{"formula": "AlSb", "sg": "F-43m", "case": "(111) coherent twin boundary, rotation twin, 3% compression along the plane normal, enthalpy at that constant normal stress", "xc": "HSE06 on r2SCAN geometries", "change in electron potential energy across the fault in the direction of the cation face [eV]": 0.008}
{"formula": "dissociation of adsorbed PF2 into adsorbed PF and an adsorbed F atom on Si-terminated IrSi(011) (axes b < a < c)", "xc": "rev-vdW-DF2", "dTS(F-P), breaking bond [Å]": 1.83, "modulus of the imaginary harmonic frequency of the transition structure on a rigid slab [cm-1]": 183, "q_Bader(ads) at the TS [e]": -0.19, "ZPE difference between transition state and initial state [eV]": -0.04}